r²SCAN shifted to the HSE06 gap run on Rb2Pd4U6S17 (P4/mnc) finished: theoretical onset above band gap = 0.11 eV, onset of direct absorption at 10 per μm = 2.09 eV, direct absorption at 589 nm = 12 per μm, efficiency of an ideal solar cell 0.5 μm thick by direct absorption = 25.5 %
DFT (r2SCAN) run on NiAgBi2 (P-3m1) finished: mean Bader basin volume (Ni) = 14.4 Å³, mean Bader basin volume (Ag) = 21.0 Å³, mean Bader basin volume (Bi) = 27.4 Å³
DFT (r2SCAN) run on Ti3Ru4Zn (P4/mmm) finished: volume = 14 Å³ per atom
DFT (r2SCAN) run on ScPd8Bi2 (Immm) finished: states at Fermi level with spin-orbit coupling = 0.33 per eV per atom
r²SCAN+rVV10 run on Na2LaBiSe4 (P2/m) finished: distance to the next valence band = 0.54 eV
DFT (r2SCAN) run on V2PdC (P63/mmc) finished: interband ε2 (3 eV) = 14, interband ε2 (5 eV) = 11
r²SCAN+U run on Li2CdFeCl6 (P1) finished: energy above hull = 28 meV/atom, density = 3.17 g/cm³
r²SCAN+U+rVV10 run on NiMn3O8 (R-3m) finished: field gradient Vzz (Ni) = -3.51 ×10²¹ V/m², field gradient's asymmetry (Ni) = 0.00, quadrupole coupling size (Ni) = 13.7 MHz, highest NQR line (Ni) = 6.87 MHz, field gradient Vzz (Mn) = 2.51 ×10²¹ V/m², field gradient's asymmetry (Mn) = 0.10
DFT (r2SCAN) run on Ti2Ge (P6_3/mmc) finished: mean Bader charge (Ti) = 0.86 e, mean Bader charge (Ge) = -1.73 e
r²SCAN+rVV10 run on SbAs2 (C2/m) finished: formation energy = 0.1 eV per atom
r²SCAN+U run on RbNa7Co2O6 (C2/m) finished: mean spins with what they induce (Co) = 3 μB
r²SCAN+rVV10 run on ordered Cs0.2K0.8I (Immm) finished: distance to the next valence band = 0.00 eV
DFT (r2SCAN) run on LaRh2As2 (P4/nmm) finished: field gradient Vzz (La) = -0.16 ×10²¹ V/m², field gradient's asymmetry (La) = 0.00, quadrupole coupling size (La) = 0.810 MHz, highest NQR line (La) = 0.173 MHz
r²SCAN+U run on Mn2InGaO6 (R3) finished: shear modulus = 78.0 GPa, Young's modulus = 206 GPa, Poisson ratio = 0.32, density = 6.04 g/cm³, hydrostatic bulk modulus = 188 GPa, universal anisotropy index = 0.27
DFT (r2SCAN) run on Cu2Ag3Zn4 (C2/m) finished: width of hyperbolic range = 0.00 eV, mean interband ε2 from 800 to 2500 nm = 40
DFT (r2SCAN) run on NiRhSi (P4/nmm) finished: mean Bader basin volume (Ni) = 10.5 Å³, mean Bader basin volume (Rh) = 15.8 Å³, mean Bader basin volume (Si) = 9.8 Å³